Simulation summary

Formula  Space group  Method  Remark  E_mix (ref. BaO and SrO, both P42/mnm) [meV/atom]
BaSrO₂  Cmmm, #65  HSE  doubtful: the cell and its end members may not have kept one structure  5.216